| compound | symmetry | method | ρ [g/cm^3] | average nearest-neighbour interatomic distance [angstrom] | a-axis length [angstrom] | b lattice parameter [angstrom] | c-axis lattice parameter [angstrom] | cell angle beta (conventional cell) [deg] |
|---|---|---|---|---|---|---|---|---|
| Cd4SSeTe2 | Pm | r²SCAN | 5.463 | 2.656 | 7.265 | 4.447 | 7.676 | 90.07 |